DFT results

## Y2InSe [R-3m]
PET-MAD-S 1.6 (machine-learned potential) results
V/N: 26.7 Å^3/atom

## Ga2Al2N3Sb [Cmm2]
r²SCAN results
V/N: 14.5 Å^3/atom

## HfZrC [Pmn21]
r²SCAN+SOC results
V/N: 16.8 Å^3/atom

## NaLiAgSb [F-43m]
LDA results
V/N: 18.7 Å^3/atom

## ordered HfAuIn0.25Ga0.75 [P-43m], at a pressure of 3 GPa
PBEsol results
V/N: 19.9 Å^3/atom

## CsTl2I3 [P-3m1]
r²SCAN results
V/N: 48.4 Å^3/atom

## CsRbSe [F-43m]
SevenNet-0 (machine-learned potential) results
V/N: 48.5 Å^3/atom

## LaYSbC2 [I4mm]
r²SCAN results
V/N: 21.5 Å^3/atom

## Cd2Zn2S3Se [Amm2]
PET-MAD-S 1.6 (machine-learned potential) results
V/N: 23.1 Å^3/atom

## Au4AgSn3 [Pmm2]
HSE06 results
V/N: 22.2 Å^3/atom

## SrPt2In2 [I4/mmm]
BLYP results
V/N: 25.2 Å^3/atom

## La2IrTe [R-3m]
PET-OMat-S (machine-learned potential) results
V/N: 30.5 Å^3/atom

## SrHg2Mg2 [I4/mmm]
PBEsol results
V/N: 25.8 Å^3/atom

## Cu2GaBTe4 [I-4], under uniaxial strain of -0.5% in the [100] direction
SevenNet-l3i5+D3(BJ) (machine-learned potential) results
V/N: 24.1 Å^3/atom

## BaScAgS2Se [Cmcm]
r²SCAN results
V/N: 24.0 Å^3/atom

## AlBAs2 [P-4m2], under uniaxial strain of +0.8% in the [001] direction
PBEsol results
V/N: 18.1 Å^3/atom

## LaIn2NC2 [P-3m1]
PBEsol results
V/N: 14.9 Å^3/atom

## InSnGaF6 [P3]
r²SCAN+rVV10 results
remark: doubtful
V/N: 15.5 Å^3/atom

## Ti2WAl3 [R-3m]
SevenNet-l3i5 (machine-learned potential) results
V/N: 16.4 Å^3/atom

## HfRh4Zn2Ga [P4/mmm]
PET-MAD-S 1.6 (machine-learned potential) results
V/N: 14.3 Å^3/atom

## ε-FeSi [P213]
PBEsol results
V/N: 10.7 Å^3/atom

## CaZrPbO5 [P-1], under uniaxial strain of +1.2% in the [100] direction
r²SCAN results
V/N: 14.2 Å^3/atom

## ordered Ti0.5Zr1.5NbN3 [P-6m2]
r²SCAN+SOC results
V/N: 11.1 Å^3/atom

## Sc3GeSe2 [Immm], -3% uniaxial strain along [100]
MACE-MPA-0 (machine-learned potential) results
V/N: 20.4 Å^3/atom